First-principles data

Compound, Symmetry, Case, Method, Remark, Energy of substitution [eV]
Zr2Ir3PtSi4, C222, "Ti substitutional on Zr (TiZr), substitution level 1/6", GGA-PBEsol, -, 1.2
Fe6CoPt, Pmmm, "Ag substitutional on Pt (AgPt), substitution level 1/4", PET-OMat-S (machine-learned potential), -, 1.7
KNa2Cu3P2, R-3m, "Ag substituting for Cu, 1 in 12", optPBE-vdW, -, 0.2
BaYAgS2Se, Cmcm, "Sb substitutional on Se (SbSe), substitution level 1/6", BLYP, doubtful: it includes the strain energy of another functional's geometry, 2.6
SbSeCl, P63mc, "Br substitutional on Se (BrSe), substitution level 1/18", rVV10, doubtful, -0.1
BaCu2In, R-3m, "Sn substitutional on In (SnIn), substitution level 1/8", HSE06 hybrid DFT, -, -0.5
BiRhF6, R-3, "Sb substitutional on Bi (SbBi), substitution level 1/4", r2SCAN+D3(BJ), -, 0.9
Ti6Al2O, Fm-3m, "Mo substitutional on Ti (MoTi), substitution level 1/24", GGA-PBEsol, doubtful, 0.7